CsTh2Te6 (space group Immm); vdW-DF-cx; formation energy: -1.10 eV/atom
ClKTl (space group Cmcm); r2SCAN+rVV10; formation energy: -1.43 eV/atom
CGaMo₂ MAX phase (space group P6₃/mmc); r²SCAN; theoretical band gap: 0.00 eV [measured: band gap = 0 eV (MAX phase, a metal, no gap)]
CMg₂Ti₂ (space group R-3m); r²SCAN; magnetic moment: 0.00 μB/atom
B₂Co₂GdRh (space group Cmmm); r²SCAN; shear modulus: 121 GPa; Young's modulus: 303 GPa
CsF₂NbO₂ (space group P4/mmm); HSE; theoretical least direct gap: 3.69 eV
Al₂CoHf₆ (space group P-62m); r²SCAN; magnetic moment: 0.00 μB/atom
S₃Sb₂ (space group P2₁/m); r²SCAN; static dielectric constant: 67.7 [measured: S3Sb2 (stibnite, Pnma): static permittivity = 180 (along c, 298 K, eps33, at 1 kHz)]